{"formula": "aqueous [Ti(OH)3(H2O)3]⁺", "case": "distorted octahedral, singlet", "xc": "ωB97M-V/SMD//B3LYP-D4 with no outer waters", "lowest Ti–OH Wiberg bond index": 1.01, "largest Ti–O(hydroxo) Wiberg bond index": 1.04, "Ti–O_w Wiberg bond index (min)": 0.26, "largest Ti–O(water) Wiberg bond index": 0.28}